[rev-vdW-DF2] H-transfer step from adsorbed CHCHCHCHCCH to the Mo(111) surface, CHCHCHCHCCH* → CHCCHCHCCH* + H*: transition-state C–H bond length for the bond being broken = 1.43 Å, imaginary frequency of the transition state (magnitude, rigid slab) = 679 cm-1, q_ads(TS), net Bader charge = -2.73 e, ZPE(TS) − ZPE(reactant state) = -0.19 eV
[rev-vdW-DF2] H-transfer step from adsorbed CH3N(CH)CH3 to the Ru(0001) surface, CH3N(CH)CH3* → CH3N(C)CH3* + H*: transition-state C–H bond length for the bond being broken = 1.45 Å, imaginary frequency of the transition state (magnitude, rigid slab) = 688 cm-1, q_ads(TS), net Bader charge = -0.33 e, ZPE(TS) − ZPE(reactant state) = -0.12 eV
[rev-vdW-DF2] H-transfer step from adsorbed CNC(CH3)NCHO to the Ir(111) surface, CNC(CH3)NCHO* → CNC(CH3)NCO* + H*: transition-state C–H bond length for the bond being broken = 1.26 Å, imaginary frequency of the transition state (magnitude, rigid slab) = 39 cm-1, q_ads(TS), net Bader charge = -0.52 e, ZPE(TS) − ZPE(reactant state) = -0.12 eV